{"compound": "monoclinic RbLiCd₃S₄", "space_group": "Cm", "method": "HSE06 hybrid DFT", "calculated smallest direct gap [eV]": 2.62}
{"compound": "orthorhombic KPdF₃", "space_group": "Pnma", "method": "r2SCAN meta-GGA", "calculated smallest direct gap [eV]": 2.12}
{"compound": "monoclinic Sc₂Hf₅O₁₃", "space_group": "Cm", "method": "DFT (PBE)", "calculated smallest direct gap [eV]": 4.28}
{"compound": "La4Sn2BrCl3", "space_group": "P-3m1", "method": "HSE06 hybrid DFT", "calculated smallest direct gap [eV]": 0.98}
{"compound": "tetragonal Sr₃GeO₄(O₂)", "space_group": "P-42m", "method": "HSE06 hybrid DFT", "calculated smallest direct gap [eV]": 3.98, "density [g/cm³]": 4.44, "energy relative to competing phases [meV/atom]": 168}
{"compound": "tetragonal Hf₂AgAuIn₂", "space_group": "P-4m2", "method": "r2SCAN meta-GGA", "calculated smallest direct gap [eV]": 0.21}
{"compound": "TiCl3", "space_group": "C2/m", "method": "r2SCAN+rVV10", "calculated smallest direct gap [eV]": 0.75}
{"compound": "rhombohedral LiGa(CO₃)₂", "space_group": "R-3", "method": "r2SCAN meta-GGA", "calculated smallest direct gap [eV]": 5.43}